DFT results

When PtCu₅Ti₄ (P3m1) is calculated with MACE-MPA-0 (machine-learned potential), the ΔE_f is 0.0 eV/atom.
When C₆H₆BrN (P2₁/m) is calculated with rVV10, the ΔE_f is -0.1 eV/atom.